| Compound | Symmetry | Case | Method | Remark | low-temperature effective formation energy at exact stoichiometry [eV] |
|---|---|---|---|---|---|
| Pt-Al compound PtAl2 | Fm-3m | interstitial Al (Al_i) | PBEsol + dilute-defect thermodynamics | not checked against measurements | 0.40 |